Computed values

formula; space group; method; result
Na2SrGeO4; Cmc21, no. 36; r²SCAN; "max. k_t² 5.6 %; maximum longitudinal piezoelectric strain coefficient 14.9 pC/N; piezoelectric coefficient e_33 along the direction of its maximum 0.83 C/m²; maximum effective transverse piezoelectric coefficient e31,f 1.16 C/m²; maximum piezoelectric voltage constant g_33 115.6 mV m/N; maximum energy harvesting figure of merit e31,f²/ε 10.5 GPa"
cubic double perovskite barium zinc tungstate; -; PBEsol, fully quasi-harmonic; PBEsol orientation-averaged coefficient of linear thermal expansion α at 300 K in the full quasiharmonic approximation 12.7 ppm/K
Li2CuSn2; I41/amd, no. 141; r²SCAN; "solar-weighted absorptance of a planar surface 43 %; −Re(ε)/Im(ε) at a wavelength of 633 nm 0.00; spectral reflectance at 633 nm 27 %; daylight transmittance at a film thickness of 10 nm 43 %; reflectance contrast between polarisations at 633 nm 4 points; ratio of the two largest principal plasma energies (smaller/larger) 1"
Li2BaMg2Si2; R-3m; linear response in PBEsol; dimensionless e-ph coupling constant 0.14